{"compound": "lead hafnate/LaScxY1−xO3 (x = 0.25) heterojunction grown on BaSnO3(001)", "method": "a dielectric-dependent hybrid + SOC", "remark": "this method failed a lab check: barrier for electrons", "conduction band offset of LaSc0.25Y0.75O3 with respect to PbHfO3 [eV]": 2.63}
{"compound": "Cd0.125Mg0.875S0.625Se0.375/InAs1−xPx (x = 0.4375) heterojunction grown on InP(110)", "method": "HSE06 + SOC", "remark": "this method failed a lab check: barrier for electrons", "conduction band offset of InAs0.5625P0.4375 with respect to Cd0.125Mg0.875S0.625Se0.375 [eV]": -0.775}
{"compound": "In0.4375Ga0.5625Sb/Al0.875Ga0.125Sb on In0.5625Al0.4375Sb(001)", "method": "HSE06 + SOC", "conduction band offset of Al0.875Ga0.125Sb with respect to In0.4375Ga0.5625Sb [eV]": 0.630, "valence band offset of In0.4375Ga0.5625Sb with respect to Al0.875Ga0.125Sb [eV]": 0.310, "calculated Eg(In0.4375Ga0.5625Sb) [eV]": 0.0959, "calculated Eg(Al0.875Ga0.125Sb) [eV]": 1.04}
{"compound": "In0.0625Al0.875Ga0.0625N/AlxGa1−xN (x = 0.3125) heterojunction grown on AlN(10−10)", "method": "HSE06 + SOC", "conduction band offset of Al0.3125Ga0.6875N with respect to In0.0625Al0.875Ga0.0625N [eV]": -0.428, "calculated Eg(In0.0625Al0.875Ga0.0625N) [eV]": 4.95, "calculated Eg(Al0.3125Ga0.6875N) [eV]": 4.09}
{"compound": "InxGa1−xAs (x = 0.25)/Al0.375Ga0.625As0.75P0.25 heterojunction grown on GaAs(001)", "method": "HSE06 + SOC", "conduction band offset of Al0.375Ga0.625As0.75P0.25 with respect to In0.25Ga0.75As [eV]": 0.539, "valence band offset of In0.25Ga0.75As with respect to Al0.375Ga0.625As0.75P0.25 [eV]": 0.390, "calculated Eg(In0.25Ga0.75As) [eV]": 0.950, "calculated Eg(Al0.375Ga0.625As0.75P0.25) [eV]": 1.88}
{"compound": "CdxMg1−xTe (x = 0.3125)/magnesium telluride heterojunction grown on Cd0.8125Mg0.1875Te(110)", "method": "HSE06 + SOC", "conduction band offset of MgTe with respect to Cd0.3125Mg0.6875Te [eV]": 0.376, "valence band offset of Cd0.3125Mg0.6875Te with respect to MgTe [eV]": 0.225, "calculated Eg(Cd0.3125Mg0.6875Te) [eV]": 2.31, "calculated Eg(MgTe) [eV]": 2.91}
{"compound": "CdxZn1−xO (x = 0.25)/zinc oxide heterojunction grown on ZnO(10−10)", "method": "HSE06 + SOC", "conduction band offset of ZnO with respect to Cd0.25Zn0.75O [eV]": 0.531, "calculated Eg(Cd0.25Zn0.75O) [eV]": 1.92, "calculated Eg(ZnO) [eV]": 2.47}
{"compound": "In0.1875Al0.5625Ga0.25Sb/Al0.625Ga0.375As0.0625Sb0.9375 heterojunction grown on GaAs0.0625Sb0.9375(001)", "method": "HSE06 + SOC", "conduction band offset of Al0.625Ga0.375As0.0625Sb0.9375 with respect to In0.1875Al0.5625Ga0.25Sb [eV]": 0.0253, "valence band offset of In0.1875Al0.5625Ga0.25Sb with respect to Al0.625Ga0.375As0.0625Sb0.9375 [eV]": 0.130, "calculated Eg(In0.1875Al0.5625Ga0.25Sb) [eV]": 1.16, "calculated Eg(Al0.625Ga0.375As0.0625Sb0.9375) [eV]": 1.32}
{"compound": "In0.25Al0.0625Ga0.6875As0.1875Sb0.8125/In0.25Al0.0625Ga0.6875Sb heterojunction grown on GaSb(001)", "method": "HSE06 + SOC", "conduction band offset of In0.25Al0.0625Ga0.6875Sb with respect to In0.25Al0.0625Ga0.6875As0.1875Sb0.8125 [eV]": 0.208, "valence band offset of In0.25Al0.0625Ga0.6875As0.1875Sb0.8125 with respect to In0.25Al0.0625Ga0.6875Sb [eV]": -0.136, "calculated Eg(In0.25Al0.0625Ga0.6875As0.1875Sb0.8125) [eV]": 0.413, "calculated Eg(In0.25Al0.0625Ga0.6875Sb) [eV]": 0.484}
{"compound": "GaAs0.25P0.75/In0.0625Al0.9375As0.3125P0.6875 on In0.1875Ga0.8125P(001)", "method": "HSE06 + SOC", "conduction band offset of In0.0625Al0.9375As0.3125P0.6875 with respect to GaAs0.25P0.75 [eV]": -0.464, "valence band offset of GaAs0.25P0.75 with respect to In0.0625Al0.9375As0.3125P0.6875 [eV]": 0.488, "calculated Eg(GaAs0.25P0.75) [eV]": 2.02, "calculated Eg(In0.0625Al0.9375As0.3125P0.6875) [eV]": 2.05}
{"compound": "β-(InxGa1−x)2O3 (x = 0.125)/β-AlxIn1−xGaO3 (x = 0.5) heterojunction grown on β-In0.25Ga1.75O3(010)", "method": "a dielectric-dependent hybrid + SOC", "conduction band offset of β-Al0.5In0.5GaO3 with respect to β-In0.25Ga1.75O3 [eV]": 0.157, "calculated Eg(β-In0.25Ga1.75O3) [eV]": 4.75, "calculated Eg(β-Al0.5In0.5GaO3) [eV]": 4.69}
{"compound": "LaAl0.25Sc0.75O3/BaHf0.5Ti0.5O3 on BaHf0.5Ti0.5O3(001)", "method": "a dielectric-dependent hybrid + SOC", "remark": "this method failed a lab check: barrier for electrons", "conduction band offset of BaHf0.5Ti0.5O3 with respect to LaAl0.25Sc0.75O3 [eV]": -2.01}